Compound & Space group & Theory & Cell volume per atom [Å3/atom] \\
\hline
In2Al3P2As3 & R3m & PBE & 25 \\
IrAl2 & P4/mmm & PBE & 17 \\